Computed values

Calculations on MgCd4Se2Te3 in #119 with HSE yield an electron effective mass of 0.12 mₑ.
With r²SCAN, we obtain for sodium silver aluminum fluoride (NaAg2AlF6) in #225 an electron effective mass of 0.49 mₑ.
Calculations on sodium lanthanum telluride (NaLaTe2) in #166 with r²SCAN yield an electron effective mass of 0.51 mₑ.
With GGA-PBEsol, we obtain for Mg4STe3 in Amm2 an electron effective mass of 0.23 mₑ.
With r²SCAN, we obtain for cesium rubidium lithium iodide (CsRbLi4I6) in #12 an electron effective mass of 0.33 mₑ.
Calculations on sodium iridium selenide (NaIrSe2) in #166 with HLE17 yield an electron effective mass of 0.36 mₑ.
Calculations on LiHf2N3 in P-3m1 with LDA yield an electron effective mass of 0.60 mₑ.
Calculations on indium gallium aluminum phosphide (In2Ga2AlP5) in #44 with r2SCAN+D4 (remark: doubtful) yield an electron effective mass of 0.39 mₑ.
With HSE, we obtain for Al3P2As in #8 (remark: doubtful) an electron effective mass of 0.31 mₑ.
With vdW-DF-cx, we obtain for Rb3NaAuICl2 in Pm (remark: doubtful) an electron effective mass of 0.67 mₑ.
With GFN1-xTB (tight binding), we obtain for SnSi5C6 in #156 an electron effective mass of 0.83 mₑ.
Calculations on Al2B3N4P in #44 with GGA-PBEsol yield an electron effective mass of 0.51 mₑ.
With r²SCAN, we obtain for Na2Mg2AsBi in P4mm an electron effective mass of 0.12 mₑ.
Calculations on AgAl3P2Se2 in #115 with LDA yield an electron effective mass of 0.39 mₑ.
With AK13, we obtain for ZnAlPO in Pca21 an electron effective mass of 0.36 mₑ.
With r²SCAN, we obtain for magnesium zinc oxide (Mg6ZnO7) in #166 an electron effective mass of 0.49 mₑ.